Calculated properties

formula  symmetry  functional  resistivity at room temperature with current parallel to a [μΩ·cm]  c-axis resistivity at room temperature [μΩ·cm]
Nb3Ru5B2 (niobium ruthenium boride)  P4/mbm, tetragonal  r2SCAN  140  64